DFT results

We ran r2SCAN meta-GGA on the orthorhombic LaMnSi₂ (010) surface (Cmcm) and found that its γ_surf is 1.47 J m-2. When rhombohedral Ti₁₅NbS₃₂ (R-3m) is calculated with r²SCANh, the average volume per atom is 19.7 Å3/atom.